PBEsol predicts that ZnCdMg4O6 [P-3m1, no. 164] has a theoretical max. energy gap near EF of 2.189 eV and a theoretical E_LUMO − E_HOMO of 2.189 eV.

PBE predicts that aluminum-site zinc in VAlO4 [P63mc, no. 186] (1/6 substitution) has a theoretical max. energy gap near EF of 3.226 eV and a theoretical E_LUMO − E_HOMO of 0.000 eV.